## AgInBi (F-43m)
DFT (PBEsol) results
formation enthalpy: 0.04 eV/atom

## Ce3Rh2 (R-3)
r2SCAN meta-GGA results
remark: doubtful: it includes the strain energy of another functional's geometry
formation enthalpy: -0.56 eV/atom

## ordered Cs0.5Li0.5CuBr2 (I222)
DFT-LDA results
remark: doubtful: it includes the strain energy of another functional's geometry
formation enthalpy: -1.11 eV/atom

## IrS2 (Pa-3)
DFT (PBEsol) results
formation enthalpy: -0.44 eV/atom
expt.: IrS2 (Pnma): formation enthalpy -138 kJ/mol

## ordered Ta0.25Nb0.75As0.25P0.75 (C2)
r2SCAN+rVV10 results
remark: doubtful: it includes the strain energy of another functional's geometry
formation enthalpy: -0.98 eV/atom

## Ni2CoCu5Al8 (Amm2)
r2SCAN meta-GGA results
formation enthalpy: -0.40 eV/atom

## BaPt2P3 (P21/c)
DFT-LDA results
remark: doubtful: it includes the strain energy of another functional's geometry
formation enthalpy: -0.89 eV/atom

## ScTaCr4 (F-43m)
PET-OMat-S (machine-learned potential) results
formation enthalpy: -0.03 eV/atom

## ordered Sn0.8Ge0.2S0.8Se1.2 (Cm)
r2SCAN+D3(BJ) results
formation enthalpy: -0.44 eV/atom

## ordered Cd0.5Hg0.5Se0.25Te0.125S0.625 (Cm)
r2SCAN meta-GGA results
formation enthalpy: -0.47 eV/atom

## Cs4CrS4 (I-42m)
DFT (PBEsol) results
formation enthalpy: -1.02 eV/atom

## cubic double perovskite Ba2YNbO6
AM05 results
remark: doubtful: it includes the strain energy of another functional's geometry
formation enthalpy: -3.21 eV/atom

## ordered Sr2PtCd3Al3.5Ga0.5 (I-42m)
MS1 results
remark: doubtful: it includes the strain energy of another functional's geometry
formation enthalpy: -0.39 eV/atom

## Ti4GaN2 (Cmcm)
HSE06 hybrid DFT results
formation enthalpy: -1.33 eV/atom

## Ti2In2N (R-3m)
vdW-DF2 results
remark: doubtful: it includes the strain energy of another functional's geometry
formation enthalpy: -0.64 eV/atom

## MoBr4 (C2/m)
MS2 results
remark: doubtful: it includes the strain energy of another functional's geometry
formation enthalpy: -0.60 eV/atom
expt.: MoBr4 (phase not stated): formation enthalpy -76.8 kcal/mol (298 K)

## Hf4NiPd7Sn4 (P-43m)
PET-OMat-S (machine-learned potential) results
formation enthalpy: -0.67 eV/atom

## Al5P4Sb (I-4)
HSE06 hybrid DFT results
formation enthalpy: -0.62 eV/atom

## Ag5Au3 (Pmm2)
DFT (PBEsol) results
formation enthalpy: -0.03 eV/atom

## MgNi2AuN (P4/mmm)
HSE06 hybrid DFT results
formation enthalpy: -0.22 eV/atom

## Ta2MnFe7Cd2 (Pm)
HSE06 hybrid DFT results
remark: doubtful: it includes the strain energy of another functional's geometry
formation enthalpy: 0.31 eV/atom

## NiPd3Al4Pb4 (P-43m)
PET-OMat-S (machine-learned potential) results
formation enthalpy: -0.21 eV/atom

## CsRu2As2 (I4/mmm)
DFT (PBEsol) results
formation enthalpy: -0.37 eV/atom

## Y3Cu2Zn4 (C2/m)
r2SCAN+SOC results
remark: doubtful: it includes the strain energy of another functional's geometry
formation enthalpy: -0.37 eV/atom

## Mg2GeO4 (Cmc21)
DFT (PBEsol) results
formation enthalpy: -2.36 eV/atom

## ordered CdSe0.5Te0.5 (I-42d)
DFT (PBEsol) results
formation enthalpy: -0.46 eV/atom

## Cs2PtF6 (P-3m1)
TM results
remark: doubtful: it includes the strain energy of another functional's geometry
formation enthalpy: -2.26 eV/atom

## Ge3S2Se (P21/m)
TPSS results
remark: doubtful: it includes the strain energy of another functional's geometry
formation enthalpy: -0.26 eV/atom

## K2VCl3F (Immm)
HSE06 hybrid DFT results
remark: not the ground state
formation enthalpy: -2.28 eV/atom

## PtAu3 (P-6m2)
HSE06 hybrid DFT results
remark: doubtful: it includes the strain energy of another functional's geometry
formation enthalpy: 0.02 eV/atom

## Zr4AsSe2S3 (C2/m)
r2SCAN meta-GGA results
formation enthalpy: -1.64 eV/atom

## SrScPt2Zn (I-4m2)
DFT (PBEsol) results
formation enthalpy: -0.84 eV/atom